Ni3Si (space group Pm-3m) | PBEsol | phonon contribution to the resistivity at T = 300 K along the best-conducting axis: 36.41 μΩ-cm | maximum-to-minimum directional resistivity ratio: 1.00 | phonon-limited electrical resistivity at 77 K from the Ziman formula: 5.11 μΩ-cm | phonon-limited (1/ρ)(dρ/dT) at T = 300 K: 0.37 % per K | Drude scattering time τ at 300 K: 40.5 fs | plasma frequency (PBEsol): 1.82 eV
TiOsB (space group P-62m) | PBEsol | phonon contribution to the resistivity at T = 300 K along the best-conducting axis: 32.69 μΩ-cm | maximum-to-minimum directional resistivity ratio: 2.22 | phonon-limited electrical resistivity at 77 K from the Ziman formula: 2.88 μΩ-cm | phonon-limited (1/ρ)(dρ/dT) at T = 300 K: 0.45 % per K | Drude scattering time τ at 300 K: 14.5 fs | plasma frequency (PBEsol): 2.56 eV
Ni2Zn3 (space group P4/m) | PBEsol | phonon contribution to the resistivity at T = 300 K along the best-conducting axis: 4.72 μΩ-cm | maximum-to-minimum directional resistivity ratio: 2.36 | phonon-limited electrical resistivity at 77 K from the Ziman formula: 1.20 μΩ-cm | phonon-limited (1/ρ)(dρ/dT) at T = 300 K: 0.361 % per K | Drude scattering time τ at 300 K: 18.7 fs | plasma frequency (PBEsol): 5.84 eV
Pd₅TlP (space group P4/mmm) | r2SCAN | phonon contribution to the resistivity at T = 300 K along the best-conducting axis: 10.14 μΩ-cm
KBa₃Ge₄ (space group Pmm2) | r2SCAN | phonon contribution to the resistivity at T = 300 K along the best-conducting axis: 52.32 μΩ-cm | maximum-to-minimum directional resistivity ratio: 284.48 | phonon contribution to the resistivity at 77 K (Ziman formula, r2SCAN meta-GGA): 19.07 μΩ-cm | phonon-limited temperature coefficient of resistivity α (r2SCAN, 300 K): 0.35 % per K | r2SCAN Drude scattering time τ at 300 K: 12.8 fs | plasma energy ħω_p (r2SCAN): 2.00 eV
Rh2IrSn3 (space group Amm2) | PBEsol | phonon contribution to the resistivity at T = 300 K along the best-conducting axis: 2.13 μΩ-cm | maximum-to-minimum directional resistivity ratio: 24.56 | electrical resistivity of a square nanowire 8 nm wide at 300 K: 4.6 μΩ-cm
YThS₂ (space group P4/mmm) | PBEsol | phonon contribution to the resistivity at T = 300 K along the best-conducting axis: 12.19 μΩ-cm | maximum-to-minimum directional resistivity ratio: 1.14 | electrical resistivity of a square nanowire 8 nm wide at 300 K: 23.6 μΩ-cm
MgPdAg₂ (space group P4/mmm) | PBEsol | phonon contribution to the resistivity at T = 300 K along the best-conducting axis: 3.22 μΩ-cm | maximum-to-minimum directional resistivity ratio: 1.79 | phonon-limited electrical resistivity at 77 K from the Ziman formula: 0.66 μΩ-cm | phonon-limited (1/ρ)(dρ/dT) at T = 300 K: 0.36 % per K | Drude scattering time τ at 300 K: 37.9 fs | plasma frequency (PBEsol): 5.85 eV
ThIrSn (space group P-62m) | PBEsol | phonon contribution to the resistivity at T = 300 K along the best-conducting axis: 22.73 μΩ-cm | maximum-to-minimum directional resistivity ratio: 2.44 | phonon-limited electrical resistivity at 77 K from the Ziman formula: 7.97 μΩ-cm | phonon-limited (1/ρ)(dρ/dT) at T = 300 K: 0.34 % per K | Drude scattering time τ at 300 K: 24.3 fs | plasma frequency (PBEsol): 2.32 eV
rock salt lanthanum monoselenide | PBEsol | phonon contribution to the resistivity at T = 300 K along the best-conducting axis: 17.37 μΩ-cm | maximum-to-minimum directional resistivity ratio: 1.00 | phonon-limited electrical resistivity at 77 K from the Ziman formula: 3.36 μΩ-cm | phonon-limited (1/ρ)(dρ/dT) at T = 300 K: 0.35 % per K | Drude scattering time τ at 300 K: 9.3 fs | plasma frequency (PBEsol): 5.50 eV
Ni₃Cd₂S₂ (space group R-3m) | PBEsol | phonon contribution to the resistivity at T = 300 K along the best-conducting axis: 12.40 μΩ-cm | maximum-to-minimum directional resistivity ratio: 2.95 | phonon-limited electrical resistivity at 77 K from the Ziman formula: 2.58 μΩ-cm | phonon-limited (1/ρ)(dρ/dT) at T = 300 K: 0.37 % per K | Drude scattering time τ at 300 K: 22.0 fs | plasma frequency (PBEsol): 3.74 eV
ScRhH3 (space group Cmcm) | PBEsol | phonon contribution to the resistivity at T = 300 K along the best-conducting axis: 3.27 μΩ-cm | maximum-to-minimum directional resistivity ratio: 56.75 | phonon-limited electrical resistivity at 77 K from the Ziman formula: 1.07 μΩ-cm | phonon-limited (1/ρ)(dρ/dT) at T = 300 K: 0.47 % per K | Drude scattering time τ at 300 K: 36.6 fs | plasma frequency (PBEsol): 3.77 eV
NaCa3N (space group P63/mmc) | r2SCAN | phonon contribution to the resistivity at T = 300 K along the best-conducting axis: 6.86 μΩ-cm | maximum-to-minimum directional resistivity ratio: 3.50 | phonon contribution to the resistivity at 77 K (Ziman formula, r2SCAN meta-GGA): 2.15 μΩ-cm | phonon-limited temperature coefficient of resistivity α (r2SCAN, 300 K): 0.37 % per K | r2SCAN Drude scattering time τ at 300 K: 32.6 fs | plasma energy ħω_p (r2SCAN): 3.38 eV
SnNbS₂ (space group P-6m2) | PBEsol | phonon contribution to the resistivity at T = 300 K along the best-conducting axis: 19.17 μΩ-cm | maximum-to-minimum directional resistivity ratio: 3.41 | phonon-limited electrical resistivity at 77 K from the Ziman formula: 4.75 μΩ-cm | phonon-limited (1/ρ)(dρ/dT) at T = 300 K: 0.36 % per K | Drude scattering time τ at 300 K: 10.6 fs | plasma frequency (PBEsol): 4.30 eV
cubic rhenium(VI) oxide | PBEsol | phonon contribution to the resistivity at T = 300 K along the best-conducting axis: 5.23 μΩ-cm | maximum-to-minimum directional resistivity ratio: 1.00 | electrical resistivity of a square nanowire 8 nm wide at 300 K: 11.7 μΩ-cm
YSbTe (space group P4/nmm) | PBEsol | phonon contribution to the resistivity at T = 300 K along the best-conducting axis: 17.76 μΩ-cm | maximum-to-minimum directional resistivity ratio: 11.96 | phonon-limited electrical resistivity at 77 K from the Ziman formula: 4.78 μΩ-cm | phonon-limited (1/ρ)(dρ/dT) at T = 300 K: 0.35 % per K | Drude scattering time τ at 300 K: 11.4 fs | plasma frequency (PBEsol): 4.10 eV
ThTe (space group Pm-3m) | PBEsol | phonon contribution to the resistivity at T = 300 K along the best-conducting axis: 6.70 μΩ-cm | maximum-to-minimum directional resistivity ratio: 1.00 | electrical resistivity of a square nanowire 8 nm wide at 300 K: 15.7 μΩ-cm
SrMg₄Ga (space group Cmcm) | r2SCAN | phonon contribution to the resistivity at T = 300 K along the best-conducting axis: 12.30 μΩ-cm | maximum-to-minimum directional resistivity ratio: 7.21 | phonon contribution to the resistivity at 77 K (Ziman formula, r2SCAN meta-GGA): 3.15 μΩ-cm | phonon-limited temperature coefficient of resistivity α (r2SCAN, 300 K): 0.36 % per K | r2SCAN Drude scattering time τ at 300 K: 20.0 fs | plasma energy ħω_p (r2SCAN): 3.63 eV
NiPtGe (space group P4/nmm) | PBEsol | phonon contribution to the resistivity at T = 300 K along the best-conducting axis: 10.93 μΩ-cm | maximum-to-minimum directional resistivity ratio: 1.35 | phonon-limited electrical resistivity at 77 K from the Ziman formula: 2.42 μΩ-cm | phonon-limited (1/ρ)(dρ/dT) at T = 300 K: 0.35 % per K | Drude scattering time τ at 300 K: 33.9 fs | plasma frequency (PBEsol): 3.48 eV
LiCa2Pd3 (space group R-3m) | PBEsol | phonon contribution to the resistivity at T = 300 K along the best-conducting axis: 10.32 μΩ-cm | maximum-to-minimum directional resistivity ratio: 1.30 | phonon-limited electrical resistivity at 77 K from the Ziman formula: 1.95 μΩ-cm | phonon-limited (1/ρ)(dρ/dT) at T = 300 K: 0.36 % per K | Drude scattering time τ at 300 K: 24.5 fs | plasma frequency (PBEsol): 4.23 eV
SrCuGe₃ (space group I4mm) | PBEsol | phonon contribution to the resistivity at T = 300 K along the best-conducting axis: 11.42 μΩ-cm | maximum-to-minimum directional resistivity ratio: 6.91 | phonon-limited electrical resistivity at 77 K from the Ziman formula: 2.85 μΩ-cm | phonon-limited (1/ρ)(dρ/dT) at T = 300 K: 0.35 % per K | Drude scattering time τ at 300 K: 11.0 fs | plasma frequency (PBEsol): 5.27 eV
Ni7Cu2Be3Si2 (space group R-3m) | PBEsol | phonon contribution to the resistivity at T = 300 K along the best-conducting axis: 13.22 μΩ-cm | maximum-to-minimum directional resistivity ratio: 2.51 | phonon-limited electrical resistivity at 77 K from the Ziman formula: 2.58 μΩ-cm | phonon-limited (1/ρ)(dρ/dT) at T = 300 K: 0.374 % per K | Drude scattering time τ at 300 K: 12.7 fs | plasma frequency (PBEsol): 4.83 eV
Pd₂InSb (space group P-6m2) | PBEsol | phonon contribution to the resistivity at T = 300 K along the best-conducting axis: 11.19 μΩ-cm | maximum-to-minimum directional resistivity ratio: 2.63 | phonon-limited electrical resistivity at 77 K from the Ziman formula: 3.01 μΩ-cm | phonon-limited (1/ρ)(dρ/dT) at T = 300 K: 0.34 % per K | Drude scattering time τ at 300 K: 8.2 fs | plasma frequency (PBEsol): 6.52 eV
LiBaPb3 (space group I4mm) | PBEsol | phonon contribution to the resistivity at T = 300 K along the best-conducting axis: 22.53 μΩ-cm | maximum-to-minimum directional resistivity ratio: 8.26 | phonon-limited electrical resistivity at 77 K from the Ziman formula: 7.48 μΩ-cm | phonon-limited (1/ρ)(dρ/dT) at T = 300 K: 0.34 % per K | Drude scattering time τ at 300 K: 7.3 fs | plasma frequency (PBEsol): 4.59 eV